{"formula": "the reaction Al(dmap)(CH3)2* → Al(dmap)(CH3)* + CH3* on Al/Cu-terminated η2-CuAl(001) (axes b < c < a)", "case": "dmap: 1-dimethylamino-2-propoxide", "xc": "RPBE//rev-vdW-DF2", "activation barrier from the adsorbed reactant [eV]": 0.32, "energy of the transition state relative to the gas-phase reactant [eV]": 0.11}
{"formula": "F–Si bond scission of SiF* to F* + Si* over Ir(100)", "xc": "rev-vdW-DF2", "remark": "this method missed its lab check", "activation barrier from the adsorbed reactant [eV]": 2.31}
{"formula": "AlH2F* → AlH2* + F* on the Al-terminated Ni2Al3(10-11) surface", "xc": "rev-vdW-DF2", "remark": "this method missed its lab check", "activation barrier from the adsorbed reactant [eV]": 0.40, "energy of the transition state relative to the gas-phase reactant [eV]": -1.88}
{"formula": "the reaction Mo(PhEt)2* → Mo(PhEt)* + PhEt* on Mo(111)", "case": "PhEt: ethylbenzene", "xc": "optB88-vdW//rev-vdW-DF2", "remark": "the same calculation in rev-vdW-DF2 missed its lab check; an adsorbate's ring lies on the surface, and has nearly left its metal", "activation barrier from the adsorbed reactant [eV]": 0.10}
{"formula": "SiH2Cl2* → SiHCl2* + H* step on Si-terminated Mo3Si(110) at a CO precoverage of 3.0 nm⁻²", "case": "simulation cell of 1.35 nm² in the surface plane", "xc": "RPBE//rev-vdW-DF2", "remark": "an adsorbed state may be short-lived; it may split as it lands", "activation barrier from the adsorbed reactant [eV]": 0.19}
{"formula": "the reaction Ru(CH2CHCHCH2)(PhEt)* → Ru(CH2CHCHCH)(PhEt)* + H* on Ru(0001) precovered with 10.1 H per nm²", "case": "1.59 nm² cell, PhEt: ethylbenzene", "xc": "r²SCAN+rVV10//rev-vdW-DF2", "remark": "the same calculation in rev-vdW-DF2 missed its lab check on clean surfaces' barriers; an adsorbate's ring lies on the surface, and has nearly left its metal; the search may have missed a lower arrangement of the layer", "activation barrier from the adsorbed reactant [eV]": 0.66}
{"formula": "bond scission SiH2I2* → SiH2I* + I* on Ni/Si-terminated NiSi(111) bearing 1.9 coadsorbed dimethylaminopropoxide (dmap) per nm²", "case": "1.54 nm² cell, dmap: 1-dimethylamino-2-propoxide", "xc": "r²SCAN+rVV10//rev-vdW-DF2", "remark": "the same calculation in rev-vdW-DF2 missed its lab check on clean surfaces' barriers; the layer has a lower arrangement that the search missed", "activation barrier from the adsorbed reactant [eV]": 0.27, "reverse activation barrier from the separately adsorbed products [eV]": 1.71, "energy of the transition state relative to the gas-phase reactant [eV]": -0.75}
{"formula": "CH3NH2* dissociation into CH3* and NH2* on the Si/Ti-terminated Ti5Si3(0001) surface", "xc": "RPBE//rev-vdW-DF2", "remark": "the program warned about an electronic state", "activation barrier from the adsorbed reactant [eV]": 1.60, "energy of the transition state relative to the gas-phase reactant [eV]": 0.75}
{"formula": "reaction Si3H8* → SiH3SiH2SiH2* + H* on Si-terminated tetragonal MoSi2(112) precovered with 1.8 C6H6 per nm²", "case": "simulation cell of 1.65 nm² in the surface plane", "xc": "r²SCAN+rVV10//rev-vdW-DF2", "remark": "the same calculation in rev-vdW-DF2 missed its lab check on clean surfaces' barriers", "activation barrier from the adsorbed reactant [eV]": 0.74}
{"formula": "reaction Rh(EtCp)(chd)* → Rh(EtCp)* + chd* on Rh(111) precovered with 1.3 (EtCp) per nm²", "case": "1.57 nm² cell, chd: 1,3-cyclohexadiene", "xc": "optB88-vdW//rev-vdW-DF2", "remark": "the same calculation in rev-vdW-DF2 missed its lab check on clean surfaces' barriers; a lower path may have been missed; only an estimate, as no saddle converged", "activation barrier from the adsorbed reactant [eV]": 2.62, "energy of the transition state relative to the gas-phase reactant [eV]": 1.29}
{"formula": "decomposition of adsorbed CHCHC to adsorbed C2H2 and adsorbed atomic carbon on Al-terminated NiAl(100)", "xc": "optB88-vdW//rev-vdW-DF2", "remark": "the same calculation in rev-vdW-DF2 missed its lab check", "activation barrier from the adsorbed reactant [eV]": 0.96}
{"formula": "Mo(NH3)(PF3)3* → Mo(NH2)(PF3)3* + H* on the Mo/N-terminated β-Mo2N(001) surface", "xc": "rev-vdW-DF2", "remark": "this method missed its lab check; only an estimate, as no saddle converged", "activation barrier from the adsorbed reactant [eV]": 0.48}
{"formula": "the reaction CoF* → Co* + F* on Co/Si-terminated CoSi2(110)", "xc": "rev-vdW-DF2", "remark": "this method missed its lab check", "activation barrier from the adsorbed reactant [eV]": 0.72}
{"formula": "reaction TiCpCl3* → TiCpCl2* + Cl* on Al-terminated γ-TiAl(110) precovered with 3.7 CH3CH(CH2)CH3 per nm²", "case": "simulation cell of 1.37 nm² in the surface plane", "xc": "r²SCAN+rVV10//rev-vdW-DF2", "remark": "the same calculation in rev-vdW-DF2 missed its lab check on clean surfaces' barriers; the surface itself rearranges; the barrier may be too high, as the path starts above the reactants' lowest state; the energy of spin polarization is rev-vdW-DF2's; the layer rearranges into a higher form than its reference, and a lower one may exist; may include a further rebuilding of the surface; the slab's lower magnetic state isn't used", "activation barrier from the adsorbed reactant [eV]": 0.71}
{"formula": "the reaction SiIN(CH3)2* → SiN(CH3)2* + I* on Si/Ti-terminated C54-TiSi2(131) (axes a < b < c)", "xc": "optB88-vdW//rev-vdW-DF2", "remark": "the same calculation in rev-vdW-DF2 missed its lab check; a bond is so stretched that an adsorbate may be little more than its pieces", "activation barrier from the adsorbed reactant [eV]": 0.38}
{"formula": "reaction Zr(cyclo[CCHCHCHCH])(Cp)* → Zr(Cp)* + cyclo[CCHCHCHCH]* on Al-terminated D023-ZrAl3(110)", "xc": "optB88-vdW//rev-vdW-DF2", "remark": "the same calculation in rev-vdW-DF2 missed its lab check; an adsorbate's ring lies on the surface, and has nearly left its metal", "activation barrier from the adsorbed reactant [eV]": 0.92}